{"compound": "WSb2O6", "space_group": "P21", "method": "r2SCAN", "highest phonon frequency [cm-1]": 982, "highest longitudinal phonon frequency at gamma [cm-1]": 982, "mean phonon frequency [cm-1]": 348, "Debye temperature of the mean phonon frequency [K]": 667, "widest phonon gap [cm-1]": 7, "zero point energy [meV/atom]": 64.7}
{"compound": "InGaS2", "space_group": "I4/mcm, tetragonal", "system": "calculated at 300 K", "method": "r2SCAN", "median free path (heat carriers) [nm]": 7.1, "median speed (heat carriers) [km/s]": 2.8, "median lifetime (heat carriers) [ps]": 2.1}
{"compound": "GaTaO4", "space_group": "C2/m, monoclinic", "system": "free holes", "method": "r2SCAN + SOC", "Seebeck coefficient at 300 K (doping 1e+18 per cm³) [μV/K]": 753, "Seebeck coefficient at 300 K (doping 1e+19 per cm³) [μV/K]": 554, "Seebeck coefficient at 300 K (doping 1e+20 per cm³) [μV/K]": 356, "Seebeck coefficient at 300 K (doping 1e+21 per cm³) [μV/K]": 161}
{"compound": "langasite-type Sr3Ga3NbSi2O14", "method": "r2SCAN", "remark": "signs depend on the cell's orientation", "second-harmonic coefficient (d11) [pm/V]": -0.91}
{"compound": "BaAg2Hg2O4", "space_group": "P4/nbm", "system": "holes", "method": "HSE06 + SOC", "Seebeck coefficient at 300 K (doping 1e+18 per cm³) [μV/K]": 551, "Seebeck coefficient at 300 K (doping 1e+19 per cm³) [μV/K]": 354, "Seebeck coefficient at 300 K (doping 1e+20 per cm³) [μV/K]": 170, "Seebeck coefficient at 300 K (doping 1e+21 per cm³) [μV/K]": 52}
{"compound": "InAl3P4", "space_group": "P-43m, cubic", "system": "free holes", "method": "PBEsol on HSE06 bands + SOC", "drift mobility at 300 K [cm²/(V s)]": 92, "weighted mobility at 300 K [cm²/(V s)]": 180, "diffusion coefficient at 300 K [cm²/s]": 2.4, "momentum relaxation time at 300 K [fs]": 39, "acoustic branches share of resistance to nearest 5 percent": 25, "conductivity mass at 300 K [m_e]": 0.75}
{"compound": "Ba(PF6)2", "space_group": "P-4m2, tetragonal", "system": "electron carriers", "method": "HSE06 + SOC", "Seebeck coefficient at 600 K (doping 1e+18 per cm³) [μV/K]": -523, "Seebeck coefficient at 600 K (doping 1e+19 per cm³) [μV/K]": -327, "Seebeck coefficient at 600 K (doping 1e+20 per cm³) [μV/K]": -146}
{"compound": "WO3", "space_group": "Pnma", "system": "electrons", "method": "HSE06 + SOC", "highest power factor over relaxation time (300 K) [×10¹⁰ W/(m K² s)]": 32, "highest power factor over relaxation time (600 K) [×10¹⁰ W/(m K² s)]": 73, "highest power factor over relaxation time (900 K) [×10¹⁰ W/(m K² s)]": 110}